Computed values

## α-Al2O3 (R-3c), Si on Al's site next to interstitial H, charge +1, spin 1/2, about C1 symmetry, nucleus: Al with 6 O at 1.87 to 2.00 Å and 1 H at 1.91 Å, 1.91 Å from the atom with the most spin
DD-PBE0 on HSE06 geometries results
remark: this charge is never the stable one; the isotropic part lacks core polarization
a_iso(²⁷Al): -27.8 MHz
²⁷Al dipolar hyperfine coupling b (A_∥ = a_iso + 2b): 3.54 MHz

## AlN, C–vacancy defect pair (C(N)–Vac(N)), charge +1, spin 1/2, about Cs symmetry, nucleus: Al with 3 N at 1.84 to 1.90 Å, 3.42 Å from the atom with the most spin
HSE06 results
remark: the isotropic part lacks core polarization
a_iso(²⁷Al): 44.2 MHz
²⁷Al dipolar hyperfine coupling b (A_∥ = a_iso + 2b): 7.93 MHz